First-principles data

Within r2SCAN+rVV10, a (10-10) slab of Al4NiRh2Ir in R-3m, rhombohedral (3.6 Å thick) (remark: doubtful: it includes the strain energy of another functional's geometry) is found to have a surface formation energy of 2.5 J/m².
Within LDA (VWN), a (001) slab of MnSi2 in I4/mmm, tetragonal (11.0 Å thick) (remark: doubtful: it includes the strain energy of another functional's geometry) is found to have a surface formation energy of 2.3 J/m².
Within optB88-vdW, the (100) surface of BaAgCuSb2 in P4/nmm (7.1 Å film) (remark: doubtful: it includes the strain energy of another functional's geometry) is found to have a surface formation energy of 0.6 J/m².
A (11-20) slab of CaGeSeO6 in P312, trigonal (9.8 Å thick) was studied in LDA (remark: doubtful: it includes the strain energy of another functional's geometry), where its surface formation energy equals 1.3 J/m².
Within r2SCAN+D3(BJ)+SOC, a (001) slab of AlW4Se8 in F-43m, cubic (5.1 Å thick) (remark: doubtful: it includes the strain energy of another functional's geometry) is found to have a surface formation energy of 0.6 J/m².
Within HSE06, a (101) slab of Mo4W5 in I4/mmm, tetragonal (11.9 Å thick) (remark: doubtful: it includes the strain energy of another functional's geometry) is found to have a surface formation energy of 4.0 J/m².
Within PBEsol, the (10-10) surface of PdNiSn in P-62m (12.2 Å film) is found to have a surface formation energy of 1.6 J/m².
A (110) slab of ordered In0.5Ga0.5Sb in I-42d, tetragonal (13.4 Å thick) was studied in r²SCAN, where its surface formation energy equals 0.5 J/m².
A (10-10) slab of TlMg2 in P-62m, hexagonal (14.1 Å thick) was studied in HSEsol (remark: doubtful: it includes the strain energy of another functional's geometry), where its surface formation energy equals 0.7 J/m².
The (010) surface of ScNiGa2 in Cmcm (4.7 Å film) was studied in PET-OMat-S (machine-learned potential), where its surface formation energy equals 1.2 J/m².
The (100) surface of VNi3 in Pmmn (8.1 Å film) was studied in HSE06 (remark: doubtful: it includes the strain energy of another functional's geometry), where its surface formation energy equals 2.4 J/m².
The (010) surface of Zr3Ni2Si4 in C2/m (7.8 Å film) was studied in HSE12s (remark: doubtful: it includes the strain energy of another functional's geometry), where its surface formation energy equals 2.1 J/m².
A (10-11) slab of Cd2Th in P6/mmm, hexagonal (10.6 Å thick) was studied in HSE06 (remark: doubtful: it includes the strain energy of another functional's geometry), where its surface formation energy equals 0.9 J/m².
Within PBEsol, the (010) surface of NiSn2 in Pnma (6.0 Å film) is found to have a surface formation energy of 0.8 J/m².
A (10-10) slab of RuNb2 in P-3m1, trigonal (7.8 Å thick) was studied in PET-OMat-S (machine-learned potential), where its surface formation energy equals 2.4 J/m².
A (11-20) slab of Mg2SrF6 in P-31m, trigonal (10.5 Å thick) was studied in r²SCAN (remark: doubtful: it includes the strain energy of another functional's geometry), where its surface formation energy equals 0.8 J/m².
Within HSE06, a (100) slab of Ti2ZrSiO8 in Cmmm, orthorhombic (9.5 Å thick) is found to have a surface formation energy of 1.0 J/m².
The (110) surface of Ta3Mo2 in I4/mmm (9.1 Å film) was studied in HSE06 (remark: doubtful: it includes the strain energy of another functional's geometry), where its surface formation energy equals 2.8 J/m².
Within PBEsol, the (11-20) surface of In4GaTe3Se2 in R-3m (8.4 Å film) is found to have a surface formation energy of 0.3 J/m².
A (100) slab of ordered Ga0.6Al0.4As in I-4m2, tetragonal (4.0 Å thick) was studied in LDA (remark: doubtful: it includes the strain energy of another functional's geometry), where its surface formation energy equals 0.7 J/m².
The (110) surface of B2NP in Pmc21 (12.5 Å film) was studied in WC (remark: doubtful: it includes the strain energy of another functional's geometry), where its surface formation energy equals 0.7 J/m².
Within r²SCAN, a (010) slab of SnCdPb3Te5 in Cm, monoclinic (6.7 Å thick) is found to have a surface formation energy of 0.4 J/m².
A (101) slab of Al4Pd5Ta in P4/mmm, tetragonal (11.6 Å thick) was studied in r²SCAN, where its surface formation energy equals 1.9 J/m².
Within HSE06, a (11-20) slab of CoCuK2H6 in P-3m1, trigonal (8.3 Å thick) is found to have a surface formation energy of 0.4 J/m².
A (010) slab of ordered GaP0.2As0.6Sb0.2 in Imm2, orthorhombic (4.0 Å thick) was studied in HSE06 (remark: doubtful: it includes the strain energy of another functional's geometry), where its surface formation energy equals 0.5 J/m².
Within r²SCAN, a (001) slab of MnSe2O5 in C2/c, monoclinic (10.2 Å thick) is found to have a surface formation energy of 0.2 J/m².
Within PBEsol+U, the (100) surface of SmRh2B2C in I4/mmm (3.8 Å film) (remark: doubtful: it includes the strain energy of another functional's geometry) is found to have a surface formation energy of 1.9 J/m².
Within PBEsol, a (0001) slab of NpBr3 in P63/m, hexagonal (6.5 Å thick) (remark: doubtful: the run may have ended in a false, metastable or unconverged electronic or spin state) is found to have a surface formation energy of 0.4 J/m².
Within LDA, a (010) slab of HgCd2Se2Te in Cm, monoclinic (11.0 Å thick) (remark: doubtful: it includes the strain energy of another functional's geometry) is found to have a surface formation energy of 0.3 J/m².
A (110) slab of VGeO4 in I41md, tetragonal (8.9 Å thick) was studied in mBEEF (remark: doubtful: it includes the strain energy of another functional's geometry), where its surface formation energy equals 0.9 J/m².
Within mBEEF, a (110) slab of Al3Ag in P4/nmm, tetragonal (4.1 Å thick) (remark: doubtful: it includes the strain energy of another functional's geometry) is found to have a surface formation energy of 1.1 J/m².
Within r2SCAN+SOC, a (110) slab of Cd2OS in Cmc21, orthorhombic (10.5 Å thick) (remark: doubtful: it includes the strain energy of another functional's geometry) is found to have a surface formation energy of 0.6 J/m².